When MgLi₂SnS₄ in No. 121 is calculated with DFT (PBEsol) (remark: doubtful), the harmonic mean of the directional hole effective masses is 0.707 m0.

We ran HSE06+D3(BJ) on C₂₀H₁₄N₂S₆ in No. 14 (under 4.5 GPa pressure) and found that its theoretical direct band gap is 1.186 eV.

When Ga₂Al₈P₄Sb₅As in No. 5 ((001) in-plane biaxial strain of -1%) is calculated with r2SCAN meta-GGA, the effective mass of electrons is 0.26 m0.

When pyrite-type platinum dinitride ((001) in-plane biaxial strain of -1.6%) is calculated with r2SCAN meta-GGA (remark: doubtful), the effective mass of electrons is 0.57 m0.

When AlW4Mo5 in P4/mmm is calculated with DFT (PBEsol) (remark: doubtful), the electronic density of states near the Fermi level (within about 0.2 eV) is 0.680 states/eV per atom.

When scheelite SrWO4 in I41/a (-1.5% uniaxial strain along [110]) is calculated with DFT (PBEsol) (remark: doubtful), the harmonic mean of the directional hole effective masses is 2.282 m0.

When Sc₄AuCu₂Ga in No. 166 is calculated with SOGGA, the volume per atom is 17.5 Å^3/atom.

When CoAu₇ in No. 139 is calculated with DFT (PBEsol), the B0 is 171 GPa.

When CrAg3Se4 in P-43m is calculated with MACE-MPA-0 (machine-learned potential), the lowest ω_opt(Γ) (< 0 if imaginary) is 26.72 cm-1.

We ran r2SCAN meta-GGA on Co₅NiGe₄ in No. 6 (remark: doubtful: it includes the strain energy of another functional's geometry) and found that its formation enthalpy is -0.04 eV atom⁻¹.

When Mn2Co3Au3 in Pmmm is calculated with DFT (PBEsol), the electronic density of states near the Fermi level (within about 0.2 eV) is 0.954 states/eV per atom, the spin polarization around the Fermi energy is -50.39 %, the Hill-averaged shear modulus GH is 75.61 GPa, the polycrystalline Young's modulus (Hill) is 198.4 GPa, the highest spin moment of any atom is 3.440 μ_B and the polycrystalline Poisson's ratio ν (Hill average) is 0.312.

We ran HSE12 on CaBiAsO₆ in No. 149 (remark: doubtful) and found that its harmonic mean of the directional hole effective masses is 5.068 m0.

We ran r2SCAN meta-GGA on Ba2Cd2As2O in I4/mmm and found that its theoretical density is 6.093 g/cm3, its mean nearest-neighbour distance is 2.634 angstrom, its unit-cell parameter a is 4.677 angstrom, its c-axis length is 16.58 angstrom and its average Cd-site bond length (2 nearest neighbors) is 2.339 angstrom.

We ran DFT (PBEsol) on Cu3AgPd5 in I-4m2 and found that its volume per atom is 15.7 Å^3/atom.

We ran DFT-LDA on CuMoSe₄ in No. 1 (P1 ordering, 67% unlike pairs) (remark: doubtful: it includes the strain energy of another functional's geometry) and found that its energy relative to the P-1 ordering with 0% unlike pairs is 30.04 meV atom⁻¹.

When CdIrLi₂ in No. 139 is calculated with SG4, the formation enthalpy is 0.01 eV atom⁻¹.